DFT results

Q: What does rev-vdW-DF2//r²SCAN+rVV10 give for the reaction O-BiCl2* + Sb(SiMe3)3 → O-BiCl(Sb(SiMe3)2)* + SiMe3Cl (ligand swap with a co-reactant; following O-H* + BiCl3 → O-BiCl2* + HCl; the grafted Bi is bonded to one O of the surface) on α-cristobalite SiO2(101) with 4.9 single silanols per nm² (1.63 nm² cell) (remark: not checked against measurements)?
A: The pre-reaction adsorption energy, negative when bound is -1.04 eV, the energy of reaction between isolated reactants and isolated products is -0.86 eV, the E_rxn with the gaseous product still adsorbed, relative to the separated reactants is -1.10 eV and the E_des (product) is 0.23 eV.